two-layer ZnIn2S4 (bulk space group 186) | r2SCAN+rVV10 | interfacial normal stiffness: 47.6 GPa/nm | shear stiffness per unit area: 14.2 GPa/nm | vdW gap between facing atomic planes: 2.986 Å
bilayer of LuSBr | r2SCAN+rVV10 | interfacial normal stiffness: 24.6 GPa/nm | shear stiffness per unit area: 19.2 GPa/nm | vdW gap between facing atomic planes: 2.016 Å
bilayer NaTi2O4(OH) | r2SCAN+rVV10 (remark: this method failed a lab check: normal stiffness) | interfacial normal stiffness: 104.0 GPa/nm